## Ga<sub>3</sub>SiCN<sub>3</sub> (space group #6), N<sub>Ga</sub><sup>0</sup> (site 1 of 3), calculated in a cell of 32 atoms
DFT (LDA) results
total magnetization of the cell: 2 μB
max. atomic spin moment m<sub>s</sub>: 0.801 μB

## Cr<sub>2</sub>CuN (space group #59)
PET-OMat-S (machine-learned potential) results
volume per atom: 10.3 Å³/atom

## Ni<sub>2</sub>Ge<sub>3</sub>O<sub>8</sub> (space group #12), (1 0 0) surface plane, 4.7 Å thick film
DFT-PBEsol results
ionization potential: 5.66 eV

## TiTe2 (space group R-3m), sheet, 4 layers
DFT (r2SCAN) results
N(E) within ~0.2 eV of E<sub>F</sub>: 0.406 states/eV per atom